* Na3YIn2O6 [No. 12], temperature: 300, carriers: electrons, doping: 19: DFT-r2SCAN ε_∞ used in AMSET 3.5, static dielectric constant ε_s (AMSET input) 11.3, effective polar optical phonon energy ħω_po 63 meV, longitudinal elastic modulus (AMSET input) 178 GPa
* LuYCBr2 [No. 156], temperature: 300, bands: hse06, carriers: electrons, doping: 19: perturbation theory (r2SCAN) ε_∞ used in AMSET 6.7
* LiZn4GaO6 [No. 21], temperature: 300, bands: hse06, carriers: electrons, doping: 19: perturbation theory (r2SCAN) ε_∞ used in AMSET 3.9
* SrAgP [No. 194]: perturbation theory (r2SCAN) ε_∞ used in AMSET 11.0
* La2SbH3 [P-3m1], temperature: 300, bands: hse06, carriers: holes, doping: 19: perturbation theory (r2SCAN) ε_∞ used in AMSET 11.3
* CaAl2Se4 [No. 166], temperature: 300, bands: hse06, carriers: holes, doping: 19: perturbation theory (r2SCAN) ε_∞ used in AMSET 5.1
* ICl [No. 14]: perturbation theory (r2SCAN) ε_∞ used in AMSET 5.1
* KAg2Cl3 [No. 71]: DFT-r2SCAN ε_∞ used in AMSET 3.5, deformation potential constant for holes 3.0 eV, polar optical phonon (POP) fraction of intrinsic hole scattering at room temperature 93 %